Simulation summary

crystal, theory, remark, thermochemical threshold E_th(0 K) [eV]
gas-phase dissociative ionization e⁻ + SnMe3(tBu) → SnMe3 + tBu⁺ + 2 e⁻, r²SCAN-D4//ωB97X-D3(BJ), not checked against measurements, 9.00
gas-phase dissociative ionization e⁻ + Hf(MeCp)2Me(OMe) → Hf(MeCp)2Me + OCH3⁺ (rearranged) + 2 e⁻, PBE0-D3(BJ)//ωB97X-D3(BJ), not checked against measurements, 11.76
dissociative electron attachment to gas-phase Si(CF3) giving CF3⁻ and Si, CCSD(T)//ωB97X-D3(BJ), not checked against measurements, 1.06
TaClBr3 + Cl⁻ channel of DEA to gaseous TaCl2Br3, r²SCAN-D4//ωB97X-D3(BJ), not checked against measurements, 0.12
SiI2 + H⁻ channel of DEA to gaseous SiHI2, ωB97M-V//ωB97X-D3(BJ), not checked against measurements, 1.24
gas-phase dissociative ionization e⁻ + Ge(tBu)Cl3 → GeCl3⁺ + tBu + 2 e⁻, B2GP-PLYP-D3(BJ)//ωB97X-D3(BJ), not checked against measurements, 11.65
the gas-phase ion-pair formation e⁻ + AlMe2(OEt) → AlMe(OEt)⁺ + CH3⁻ + e⁻, PBE0-D3(BJ)//ωB97X-D3(BJ), not checked against measurements, 9.84
gas-phase dissociative electron attachment e⁻ + SiMe2(OiPr) → SiMe(OiPr)⁻ + CH3, CCSD(T)//ωB97X-D3(BJ), not checked against measurements, 2.04
electron-induced dipolar dissociation (DD) of an isolated Rh(OAc) molecule into Rh⁺ and [OAc]⁻, r²SCAN-D4//ωB97X-D3(BJ), not checked against measurements; an atom's spin-orbit lowering may be too small, 8.18
the gas-phase dissociative electron attachment e⁻ + CI2 → CI + I⁻, r²SCAN-D4//ωB97X-D3(BJ), not checked against measurements, -0.86
gas-phase dissociative ionization e⁻ + Hf(NH2)2(NMe2) → Hf(NH2)2⁺ + NMe2 + 2 e⁻, r²SCAN-D4//ωB97X-D3(BJ), not checked against measurements, 9.99
gas-phase electron-impact dissociative ionization e + PH2 → PH⁺ + H + 2e, ωB97M-V//ωB97X-D3(BJ), not checked against measurements, 13.27
gas-phase electron-impact dissociative ionization e + GaCl2(OH) → GaCl(OH)⁺ + Cl + 2e, B2GP-PLYP-D3(BJ)//ωB97X-D3(BJ), not checked against measurements, 12.11
gas-phase dissociative electron attachment e⁻ + Ti(C5Me5)(OMe)2 → Ti(OMe)2 + C5Me5⁻, r²SCAN-D4//ωB97X-D3(BJ), not checked against measurements, 2.63
gas-phase ion-pair formation e⁻ + HfCl3(OSiMe3) → HfCl2(OSiMe3)⁺ (rearranged) + Cl⁻ + e⁻, PBE0-D3(BJ)//ωB97X-D3(BJ), not checked against measurements, 8.18
gas-phase dissociative electron attachment e⁻ + SeH(NHMe) → Se(NHMe) + H⁻, CCSD(T)//ωB97X-D3(BJ), not checked against measurements, 2.08
"dissociative electron ionisation of an isolated SeOCl molecule giving neutral SeCl, O⁺ and 2 outgoing electrons", CCSD(T)//ωB97X-D3(BJ), not checked against measurements, 17.43
gas-phase dissociative ionization e⁻ + AlMe2(CF3) → AlMe2⁺ + CF3 + 2 e⁻, CCSD(T)//ωB97X-D3(BJ), not checked against measurements, 9.77
gas-phase dissociative electron attachment e⁻ + Al(C5Me5) → Al + C5Me5⁻, B2GP-PLYP-D3(BJ)//ωB97X-D3(BJ), not checked against measurements, 2.53
gas-phase dissociative electron attachment e⁻ + MoMeCl5 → MoMeCl4 + Cl⁻, ωB97M-V//ωB97X-D3(BJ), not checked against measurements, -2.50
the gas-phase dissociative ionization e⁻ + Si(iPr)F2 → SiF2 + iPr⁺ + 2 e⁻, B2GP-PLYP-D3(BJ)//ωB97X-D3(BJ), not checked against measurements, 8.82
"electron-induced cleavage of a free GeF4(NH3) molecule into neutral GeF4, the NH3⁺ fragment ion and 2 outgoing electrons", r²SCAN-D4//ωB97X-D3(BJ), not checked against measurements, 10.72
gas-phase dissociative electron attachment e⁻ + Al(CH2SiMe3)Cl2 → Al(CH2SiMe3)Cl + Cl⁻, ωB97M-V//ωB97X-D3(BJ), not checked against measurements, 1.61
gas-phase dissociative ionization e⁻ + Ta(OEt)3 → Ta(OEt)2 + OEt⁺ (rearranged) + 2 e⁻, PBE0-D3(BJ)//ωB97X-D3(BJ), not checked against measurements; a ground state's spin is unsure, 11.13